Calculated properties

compound  space group  case  method  result
TlGaBiI  #186  -  PET-OMAD-S (machine-learned potential)  wavenumber of the lowest-lying optical phonon at the Brillouin zone centre (negative if imaginary) 18.19 1/cm
ordered Hf0.5Ti0.5I4  #3  -  PET-MAD-S 1.6+D3(BJ) (machine-learned potential)  wavenumber of the lowest-lying optical phonon at the Brillouin zone centre (negative if imaginary) 28.51 1/cm
Zn2GeTe3  P3m1  -  LDA  wavenumber of the lowest-lying optical phonon at the Brillouin zone centre (negative if imaginary) 11.16 1/cm
B1 indium nitride  -  +0.8% (001) biaxial strain  RPBE  wavenumber of the lowest-lying optical phonon at the Brillouin zone centre (negative if imaginary) 195.0 1/cm
Nb4TiCN4  #160  -  PET-OMat-S (machine-learned potential)  wavenumber of the lowest-lying optical phonon at the Brillouin zone centre (negative if imaginary) 83.79 1/cm
Sr3ZrOsO7  #107  -  SevenNet-0 (machine-learned potential)  wavenumber of the lowest-lying optical phonon at the Brillouin zone centre (negative if imaginary) 36.77 1/cm
Ga5AlP3As3  #25  -  PET-OMat-S (machine-learned potential)  wavenumber of the lowest-lying optical phonon at the Brillouin zone centre (negative if imaginary) 56.26 1/cm
divanadium nitride  #164  -  PBE  wavenumber of the lowest-lying optical phonon at the Brillouin zone centre (negative if imaginary) 219.9 1/cm
In3AlGa2P6  P31m  -  PBE  wavenumber of the lowest-lying optical phonon at the Brillouin zone centre (negative if imaginary) 64.98 1/cm
Ca2AsCl  #156  -  PBEsol  wavenumber of the lowest-lying optical phonon at the Brillouin zone centre (negative if imaginary) 88.87 1/cm; mean clamped-ion dielectric constant 5.181; orientationally averaged refractive index in the long-wavelength limit 2.276
Ga2Al3As5  R3m  -  GFN1-xTB (tight binding)  wavenumber of the lowest-lying optical phonon at the Brillouin zone centre (negative if imaginary) 34.69 1/cm
ordered W0.5Mo0.5SSe  -  2D sheet  GFN1-xTB (tight binding)  wavenumber of the lowest-lying optical phonon at the Brillouin zone centre (negative if imaginary) 57.97 1/cm
wurtzite boron nitride  -  +1% (10-10) biaxial strain  GFN1-xTB (tight binding)  wavenumber of the lowest-lying optical phonon at the Brillouin zone centre (negative if imaginary) 454.1 1/cm
zirconium nitride  #194  -3% (0001) biaxial strain  PBEsol  wavenumber of the lowest-lying optical phonon at the Brillouin zone centre (negative if imaginary) 193.7 1/cm
CdZnSSe  P3m1  -1.6% uniaxial strain along [0001]  PBEsol  wavenumber of the lowest-lying optical phonon at the Brillouin zone centre (negative if imaginary) 40.45 1/cm
GeSi3O8  Pmmm  +1.5% shear strain between [001] and [100]  PBEsol  wavenumber of the lowest-lying optical phonon at the Brillouin zone centre (negative if imaginary) 192.5 1/cm